First-principles data

crystal, case, theory, remark, result
alpha-W, "complex formed by Ni on a lattice site and a single vacancy, at the global minimum of its migration energy profile", DFT (PBEsol), this method missed its lab check, V_rel -9.6 Å^3
amorphous oxide of In and Ga in the atomic ratio 1:5, "O atom (bonded to 3 Ga; 2.74 Å from the defect) at an O vacancy holding one H (charge -1; as H on metal; the missing O was bonded to 1 In and 2 Ga; nearest metals Ga at 1.6 Å, Ga at 2.0 Å, In at 2.2 Å, Ga at 3.3 Å and Ga at 3.3 Å)", r2SCAN meta-GGA, "such values missed their lab check; a learned potential made the glass; metals trap two of the electrons, and in HSE06 such forms are almost never as stable as charge +1", electric quadrupole coupling constant C_Q of the O-17 nucleus 4.53 MHz; quadrupole asymmetry parameter η 0.25